Simulation summary

| crystal | space group | system | theory | remark | result |
|---|---|---|---|---|---|
| α-cristobalite SiO2(101) with 4.9 single silanols per nm² | - | etch step (*NH)SiF2(CH3) + HCl(g) → *NH2 + SiClF2(CH3)(g) (HCl breaking the last Si-N back bond), 1.63 nm² cell | RPBE//r2SCAN+rVV10 | r2SCAN+rVV10 missed its lab check on barriers; a higher saddle may lie on the way; the saddle covers only a later part of the step; the saddle covers only part of the step | reverse barrier (from the adsorbed products) 0.84 eV |
| tetragonal SrTiO₃ | I4/mcm, no. 140 | Pt_{Ti} defect, charge -1, spin 1/2, about C1 symmetry, nucleus: Ti with 6 O at 1.81 to 2.06 Å, 3.94 Å from the atom with the most spin | HSE06 hybrid DFT | hardly checked against measurements for such a metal; some of the distortion may be the host's own | isotropic ⁴⁷Ti hyperfine coupling a -7.40 MHz; axial ⁴⁷Ti hyperfine coupling b (A∥ = a + 2b) -1.76 MHz |
| amorphous In-Ga mixed oxide with a molar In-to-Ga ratio of 3:1 | - | O atom (bonded to 2 In and 1 Ga; 3.13 Å from the defect) at an O vacancy (charge 0; the missing O was bonded to 3 In; nearest metals In at 1.6 Å, In at 2.2 Å, In at 2.6 Å, In at 2.8 Å and Ga at 3.0 Å) | HSE06 on r2SCAN geometries | such values missed their lab check; a learned potential made the glass | quadrupole coupling C_Q of ¹⁷O 6.49 MHz |
| CuCl(110) | - | ligand transfer Cl* + Htfac → tfac* + HCl (tfac = trifluoroacetylacetonate), which hands tfac to a top Cu atom (originally bonded to 3 Cl), cell area 1.60 nm² | rev-vdW-DF2//r2SCAN+rVV10 | not checked against measurements; includes a rearrangement after desorption; the whole slab distorted, so it may not be the real surface | desorption energy of the gaseous product -0.52 eV |
| SiHOCH(CH₃)₂* → SiOCH(CH₃)₂* + H* on the Si/Ti-terminated C54-TiSi₂(131) surface (lattice parameters a < b < c) | - | - | harmonic transition-state theory on RPBE//rev-vdW-DF2 | - | log10 of the forward rate constant in s⁻¹ (200 °C) 7.2; log10 of the forward rate constant in s⁻¹ (300 °C) 8.2; log10 of the forward rate constant in s⁻¹ (400 °C) 9.0; log10 of the backward rate constant in s⁻¹ (300 °C, per site at unit coverages) 8.7 |
| RuSi | Pm-3m | interstitial Co | RPBE on r2SCAN geometries | not checked against measurements; a structure wasn't relaxed in its final electronic state | solution energy (against bulk Co) 5.21 eV |
| cadmium telluride (CdTe) | - | V_{Te}-V_{Te} pair, charge state +2 | r2SCAN meta-GGA | - | Bader charge of Cd (mean over 2 atoms 5.1 Å from the defect's centre) 0.59 e; Bader charge of Cd (mean over 2 atoms 5.3 Å from the defect's centre) 0.61 e; Bader charge of Te (mean over 2 atoms 5.4 Å from the defect's centre) -0.59 e; Bader charge of Cd (one atom 5.7 Å from the defect's centre) 0.57 e; Bader charge of Te (one atom 6.4 Å from the defect's centre) -0.58 e; Bader charge of Te (one atom 6.9 Å from the defect's centre) -0.58 e |
| nitrogen-doped γ-InSe, R3m, with N substituting for 2% of the Se atoms (3.4×10²⁰ /cm³) | - | no SOC, bulk layered, periodic neutral dopants at the undoped r2SCAN+rVV10 lattice constants, 3m site beside 3 In, lower half of the layer in z | r2SCAN on r2SCAN+rVV10 geometries | not checked against measurements; another form is close in energy, and other methods may prefer it; its carriers are neither clearly free nor bound | magnetic moment per dopant 0.97 μB; magnetic moment on N 0.38 μB; magnetic moment on N's neighbors -0.01 μB |
| reaction Ni(CH2CHCH2)(Cp)* → Ni(cyclo[CCHCHCHCH])(CH2CHCH2)* + H* on Ni/Si-terminated NiSi(111) precovered with 2.6 N(CH3)2 per nm² | - | A = 1.16 nm² | harmonic transition-state theory on rev-vdW-DF2 | this method missed its lab check on clean surfaces' barriers; the barrier may be too high, as the path starts above the reactants' lowest state; the layer rearranges into a higher form than its reference, and a lower one may exist; any barrier to entering the layer is left out; may be too fast, as any rise to the separated fragments isn't counted | log10 of the reaction probability per collision from the gas (300 °C, if the layer doesn't block it) -3.7 |
| the reaction Co(CH2CHCH2)(CO)3* + H* → Co(CO)3* + CH3CHCH2* on Co/Si-terminated CoSi2(110) | - | - | harmonic transition-state theory on r2SCAN+rVV10//rev-vdW-DF2 | the same calculation in rev-vdW-DF2 missed its lab check on barriers; an adsorbed state has a lower form, perhaps behind a barrier; the path may rise further; only an estimate, as no saddle converged | log10 of the forward rate constant in s⁻¹ (200 °C, per site at unit coverages) 8.3; log10 of the forward rate constant in s⁻¹ (300 °C, per site at unit coverages) 8.9; log10 of the forward rate constant in s⁻¹ (400 °C, per site at unit coverages) 9.3 |
| anatase-type TiO₂–SiO₂ superlattice with (100) stacking | - | stacking 2/2, all stresses relaxed, space group P2/m, reference axes of ideal anatase | r2SCAN+rVV10 | this method missed its lab check | soft-mode frequency along a 411 cm-1; soft-mode frequency along b 265 cm-1; soft-mode frequency along c 327 cm-1; soft-mode share of the ionic permittivity along a 0.31; soft-mode share of the ionic permittivity along b 0.19; soft-mode share of the ionic permittivity along c 0.29 |
| beta-Ga₂O₃ | - | Mo_{Ga} defect, at the Ga site with 4 O neighbors (average distance 1.84 Å), spin moment 0 μB in the +3 charge state and 1 μB in the +2 charge state, with the +2 charge state in a metastable structure | DD-r2SCAN | the host also self-traps holes; such values missed their lab check | vertical emission energy if radiative (hole capture at charge +2) 0.95 eV; vertical photoionization energy (hole release from charge +3) 3.57 eV |
| HF₂⁻-mediated Si–Ge bond scission in the SiGe model cluster Si(GeH₃)(OH)₂-GeH₃ in water | - | with 6 extra explicit water molecules and 1 M etchant, via an associative route | LC-ωPBE-D3(BJ)/SMD//B3LYP-D4 | this method missed its lab check | Gibbs energy of the reactant complex relative to the separated reactants (25 °C) 17.3 kJ/mol; Gibbs energy of the first transition state relative to the separated reactants (Si-F forms, 25 °C) 49.2 kJ/mol; Gibbs energy of the first intermediate relative to the separated reactants (adduct, 25 °C) 38.3 kJ/mol; Gibbs energy of the second transition state relative to the separated reactants (Si-Ge breaks, 25 °C) 57.1 kJ/mol; Gibbs energy of the second intermediate relative to the separated reactants (with the bond broken and a new group on the center, 25 °C) 33.6 kJ/mol; Gibbs energy of the third transition state relative to the separated reactants (H transfer, 25 °C) 36.5 kJ/mol |
| reaction MoH2(Cp)* → MoH(Cp)* + H* on Si-terminated Mo5Si3(110) | - | - | RPBE//rev-vdW-DF2 | - | activation barrier from the adsorbed reactant 0.04 eV |
| surface reaction CH₃CH₂OH* → CH₂CH₂OH* + H* over Ru(0001) at a Me-amd coverage of 3.1 per nm² | - | 1.59 nm² cell, Me-amd: N,N'-dimethylacetamidinate | harmonic transition-state theory on optB88-vdW//rev-vdW-DF2 | the same calculation in rev-vdW-DF2 missed its lab check on clean surfaces' barriers | log10 of the forward rate constant in s⁻¹ (200 °C) 0.5; log10 of the forward rate constant in s⁻¹ (300 °C) 2.4; log10 of the forward rate constant in s⁻¹ (400 °C) 3.8; log10 of the backward rate constant in s⁻¹ (300 °C, per site at unit coverages) 8.3; log10 of the reaction probability per collision from the gas (300 °C, if the layer doesn't block it) -9.5 |
| A-type La₂O₃ | - | Zr_{La}-Y_{La} pair, charge 0, spin 1/2, about Cs symmetry, nucleus: La with 7 O at 2.39 to 2.79 Å, 3.5 Å from the atom with the most spin, mean of 2 alike | HSE06 hybrid DFT | this charge is never the stable one | net spin on the atom (in its Voronoi cell) 0.069 electrons; net p spin on the atom (in its PAW sphere) 0.002 electrons; net d spin on the atom (in its PAW sphere) 0.028 electrons; net f spin on the atom (in its PAW sphere) 0.008 electrons |
| wurtzite Zn₀.₆₇Mg₀.₃₃O doped with 16.7% Ca on the cation sites | - | fully relaxed, one Zn₂₄Mg₁₆Ca₈O₄₈ SQS, lowest unconstrained polarization switching pathway found for 48 f.u. | r2SCAN meta-GGA | not checked against measurements; its saddle is one of uniform reversal | switching barrier 26.9 meV per formula unit |
| lone cesium atom on a free-standing one-layer 1H-WS₂ membrane with a top-side S vacancy dimer | - | - | HSE06+rVV10 on r2SCAN+rVV10 geometries | the same calculation in r2SCAN+rVV10 missed its lab check | binding energy (at its deepest site, against the free atom, positive if bound) 2.98 eV; energy relative to the free atom (at the transition state for passing through) 9.90 eV; energy relative to an adatom on the pristine sheet (at its deepest site) -1.34 eV; energy relative to an adatom on the pristine sheet (at the transition state for passing through) 11.54 eV |
| aqueous cleavage of the Ge-H bond of GeH2(GeH3)-H (a cluster model of germanium) by acid hydrolysis with H3O⁺ | - | 3 additional explicit water molecules, 1 M etchant, direct pathway without adduct formation | PBE0-D3(BJ)/SMD//B3LYP-D4 | this method missed its lab check; the change with temperature is unreliable; ωB97M-V's barriers for Ge and SiGe are far above those from measured etch rates | log10 of the Eyring rate per bond in s⁻¹ (80 °C, 1 mol/L of etchant) -9.3; log10 of the Eyring rate per bond in s⁻¹ (160 °C, 1 mol/L of etchant) -6.8 |
| F-adsorbed Au(111) (θ = 10.3 F/nm², initially adsorbate-free surface) | - | reaction HF(g) → F(surface) + 1/2 H2(g), cell area 0.87 nm² | RPBE//r2SCAN+rVV10 | r2SCAN+rVV10 missed its lab check; a rebuilt layer, which a real surface needn't reach | mean reaction energy (from zero up to this coverage) 1.37 eV |
| amorphous InGaZnO4 (cooled at 3 K/ps) | - | O atom (bonded to 2 Ga and 2 Zn; 3.06 Å from the defect) at an O vacancy with one H 2.2 Å away (charge -1; as H on metal; the missing O was bonded to 2 Ga and 1 Zn; the metals nearest to the vacant site are Ga at 1.6 Å, Ga at 1.6 Å, Zn at 2.1 Å, Ga at 3.2 Å and Zn at 3.4 Å) | HSE06 on r2SCAN geometries | such values missed their lab check; a learned potential made the glass; metals trap two of the electrons, and in HSE06 such forms are almost never as stable as charge +1 | quadrupole coupling C_Q of ¹⁷O 3.00 MHz |
| SiH₃Cl(a) → SiH₂Cl(a) + H(a) on Si-terminated t-MoSi₂(112) predosed to a coverage of 16.9 F atoms/nm² | - | A = 1.24 nm² | RPBE//rev-vdW-DF2 | the surface itself rearranges; the layer rearranges into a higher form than its reference, and a lower one may exist; the layer has a lower arrangement that the search missed; may include a further rebuilding of the surface | reverse activation barrier from the separately adsorbed products 1.22 eV |
| polar Pca2₁ phase of HfO₂ with 12.5 cat.% Sc and compensating vacancies on 3.12% of O sites | - | (111)-oriented film at 0% biaxial strain, single Hf₂₈Sc₄O₆₂ special quasirandom structure, lowest unconstrained polarization-switching path found for 32 formula units | r2SCAN+rVV10 | not checked against measurements | switching barrier 34.1 meV per formula unit |
| single water molecule incorporated molecularly or as two hydroxyl groups in amorphous indium gallium zinc oxide (In:Ga:Zn = 1:1:2) | - | Fermi level at the conduction band minimum, against water vapour | HSE06 hybrid DFT | a learned potential made the glass; not checked against measurements, and a related check on crystals missed; without dispersion | standard deviation over sites beside voids of the formation energy (charge 0, as two hydroxyls) 0.36 eV |
| unmodified iridium (111) | - | ordered monolayer of the thiol C6HF5S (R-SH → RS* + ½ H2, R = pentafluorophenyl), 2.62 molecules per square nanometre, with 1 in the computational cell | rev-vdW-DF2 | this kind of calculation missed its lab check; such changes were mostly too negative; a ring has leant over, and binds through its carbons | change in work function on coating -0.27 eV |
| a-InGaZnO (In:Ga:Zn = 1:3:6) | - | O atom (bonded to 3 Ga at 1.88 to 1.92 Å), defect-free, melt-quenched sample 8 | r2SCAN with semicore states | such values missed their lab check; a learned potential made the glass | quadrupole coupling C_Q of ¹⁷O 4.51 MHz |
| dissociation of Mo(NH₂)(PF₃)₃* into Mo(NH₂)(PF₃)₂* and PF₃* on Mo/N-terminated β-Mo₂N(001) | - | - | r2SCAN+rVV10//rev-vdW-DF2 | this method puts whole depositions too far uphill | reaction energy (each species adsorbed separately) 0.19 eV |
| LaCl₃(101̄0) | - | reaction La* + 3 Cl* + dmpe(g) → La vacancy + LaCl3(dmpe)(g) (dmpe = 1,2-bis(dimethylphosphino)ethane) at a top La atom (originally bonded to 8 Cl), cell area 1.96 nm² | HSE06-D3(BJ)//r2SCAN+rVV10 | not checked against measurements | overall reaction energy per atom removed 3.00 eV |
| Hf₀.₅Zr₀.₅O₂:(Sr,W) in the polar Pca2₁ phase, on 6.25% and 6.25% of cation sites respectively | - | cell relaxed to zero stress, single Hf₁₄Zr₁₄Sr₂W₂O₆₄ SQS, all units switched together through Pbcm, oxygen penetrating the cation planes | GGA-PBEsol | the same calculation in r2SCAN+rVV10 missed its lab check; real films switch at far lower fields | intrinsic coercive field from the path's steepest slope (forward) 16.8 MV/cm; intrinsic coercive field from the path's steepest slope (backward) 16.1 MV/cm |
| the reaction Al(C2H5)3Cl* + ZrCp2Cl* → Zr(C2H5)Cp2Cl* + Al(C2H5)2Cl* on Al-terminated D023-ZrAl3(110) | - | - | RPBE//rev-vdW-DF2 | the path's real top is probably higher; only an estimate, as no saddle converged | activation barrier from the separately adsorbed reactants 1.02 eV |
| short-circuited Cr(001)/BaTiO₃(001)/Cr(001) capacitor with a tetragonal P4mm film | - | 16 cation planes thick, ending in TiO2 below and BaO above, bcc Cr strained to fit the film, abrupt single-domain model, polarized away from the top interface | RPBE on r2SCAN+rVV10 geometries | the same calculation in HSE06 missed its lab check; carriers spilled into the film in r2SCAN+rVV10, so barriers and fields reflect a pinned band edge, not the interface; electrons in the film probably pin an interface's barrier | electron barrier (interface that the polarization points away from) -0.45 eV; electron barrier (interface that the polarization points toward) -0.01 eV; hole barrier (interface that the polarization points away from) 2.36 eV; hole barrier (interface that the polarization points toward) 1.92 eV |
| Mo(110) (clean) | - | band of the antisymmetric deformation of CH3 bonded to Al and Mo (the higher in wavenumber of 2 such; one mode per cell) at the reacting site after the step AlHMe2 → AlMe2* + H*, simulation cell of 1.1 nm² | GGA-PBEsol | such values missed their lab check in r2SCAN+rVV10; the product may have lower forms | harmonic wavenumber 1351 cm-1 |